Compound  Symmetry  System  Method  Remark  Computed bandgap energy [eV]  experiment
AuCl<sub>6</sub>Cu  R-3, #148  -  hybrid DFT (HSE06)  doubtful  0.61  -
Mg2Si  Fm-3m  -3.6% uniaxial strain along [001], other dimensions held  hybrid DFT (HSE06)  -  0.31  unstrained Mg2Si (antifluorite, Fm-3m): band gap = 0.77 eV (0 K, indirect)
AsInO<sub>4</sub>  I-4, #82  -  hybrid DFT (HSE06)  -  4.73  -
Ba<sub>2</sub>LaO<sub>6</sub>Ru  R-3, #148  +2% uniaxial deformation along [11-20]  PBEsol+SOC  not the ground state; doubtful: the gap is so narrow that the bands may be crossed or inverted  0.12  -
Al<sub>2</sub>InN<sub>6</sub>Sc<sub>3</sub>  P3m1, #156  -  evGW0@PBEsol  -  1.63  -
ordered GeS<sub>0.5</sub>SeTe<sub>0.5</sub>  P3m1, #156  keeping the Pt<sub>2</sub>SSe<sub>2</sub>Te lattice  hybrid DFT (HSE06)  -  0.00  -
Fe<sub>2</sub>La<sub>2</sub>RuSi<sub>6</sub>Y  C2/m, #12  -  DFT-PBEsol  -  0.00  -
ordered HfZrGe<sub>0.5</sub>Si<sub>0.5</sub>  C2, #5  -  hybrid DFT (HSE06)  -  0.00  -
TiGeO4  Pmn21  -  HISS+SOC  -  4.14  -
W3NbC2Si2  P3m1  -  HSE12s+SOC  -  0.00  -
As<sub>2</sub>F<sub>2</sub>HfO<sub>6</sub>  P-3m1, #164  -  DFT-PBEsol  -  3.90  -
Al<sub>3</sub>BInN<sub>5</sub>  R3m, #160  -  PBE0  -  3.00  -